Sc₂Pt₃Si₂ (Pbam, orthorhombic) by DFT (PBEsol) => minimum directional plasma frequency 1.07 eV, largest plasma energy ħω_p along any direction 2.19 eV, root-mean-square band velocity at E_F 3.29 10⁵ m/s, product of bulk resistivity and electron mean free path 55.7 10⁻¹⁶ Ω m², ρ_0λ along the optimal transport axis 37.0 10⁻¹⁶ Ω m², resistivity–mean free path product along the least favorable axis 124.9 10⁻¹⁶ Ω m²
La₃In (P6₃/mmc, hexagonal) by DFT (PBE) => minimum directional plasma frequency 2.27 eV, largest plasma energy ħω_p along any direction 3.15 eV, root-mean-square band velocity at E_F 2.56 10⁵ m/s, product of bulk resistivity and electron mean free path 16.8 10⁻¹⁶ Ω m², ρ_0λ along the optimal transport axis 14.6 10⁻¹⁶ Ω m², resistivity–mean free path product along the least favorable axis 24.3 10⁻¹⁶ Ω m²